Calculated properties

formula, symmetry, system, theory, total magnetic moment per cell [μ_B], largest on-site spin moment [μ_B]
Ba3Fe2PbO9, P-3m1, "neutral O vacancy (next to 2 Fe), 30-atom cell", HISS, 18, 3.958